Calculated properties

At the DFT-r2SCAN level, Ti2Fe2Pt2GaAl (space group P-4m2) shows a second-order elastic constant C<sub>11</sub> of 298 GPa, a second-order elastic constant C<sub>12</sub> of 84.7 GPa, a second-order elastic constant C<sub>13</sub> of 144 GPa, a second-order elastic constant C<sub>33</sub> of 245 GPa, a second-order elastic constant C<sub>44</sub> of 105 GPa and a second-order elastic constant C<sub>66</sub> of 46.6 GPa. At the DFT-r2SCAN level, CuAu<sub>4</sub>Ga (space group Cmmm, #65) (remark: elastically unstable) shows a second-order elastic constant C<sub>44</sub> of 47.2 GPa, a second-order elastic constant C<sub>55</sub> of -1.4 GPa and a second-order elastic constant C<sub>66</sub> of 47.5 GPa. At the DFT-r2SCAN level, Ti<sub>2</sub>IrB<sub>2</sub> (space group P4/mbm, #127) shows a second-order elastic constant C<sub>11</sub> of 577 GPa, a second-order elastic constant C<sub>12</sub> of 101 GPa, a second-order elastic constant C<sub>13</sub> of 149 GPa, a second-order elastic constant C<sub>33</sub> of 411 GPa, a second-order elastic constant C<sub>44</sub> of 197 GPa and a second-order elastic constant C<sub>66</sub> of 206 GPa. According to DFT-r2SCAN, V<sub>15</sub>Rh (space group Pm-3m, #221) has a second-order elastic constant C<sub>11</sub> of 287 GPa, a second-order elastic constant C<sub>12</sub> of 131 GPa and a second-order elastic constant C<sub>44</sub> of 35.9 GPa.